Calculated properties

* tetragonal Ta2SnSrO7 (I-4m2): r2SCAN shifted to the HSE06 gap ordinary refractive index at 589 nm 2.25, real part of the refractive index for E ∥ c at 589 nm 2.31